Calculated properties

tetragonal TiAgAuGa (space group P4/nmm, no. 129) was studied in DFT (PBEsol), where its N(E) within ~0.4 eV of E<sub>F</sub> equals 0.677 states/eV per atom, its spin polarization near the Fermi level equals 0.34 %, its maximum atom-resolved spin moment equals 0.693 μB and its excess enthalpy over a mechanical mixture of P4/mmm TiAu<sub>2</sub>Ga and P4/mmm TiAg<sub>2</sub>Ga equals -15.26 meV per atom.
PdAl4Si (space group I41/amd) was studied in r2SCAN+SOC, where its N(E) within ~0.4 eV of E<sub>F</sub> equals 0.249 states/eV per atom.
Within DFT (PBEsol), Ni3Co2Pt (space group Pm) is found to have a N(E) within ~0.4 eV of E<sub>F</sub> of 1.222 states/eV per atom, a spin polarization near the Fermi level of -60.90 %, a maximum atom-resolved spin moment of 1.802 μB and an excess enthalpy over a mechanical mixture of P2/m NiPt and P2/m NiCo of 8.810 meV per atom.
orthorhombic Zr<sub>4</sub>C<sub>3</sub>O (space group Cmmm, no. 65) was studied in r2SCAN meta-GGA, where its N(E) within ~0.4 eV of E<sub>F</sub> equals 0.244 states/eV per atom.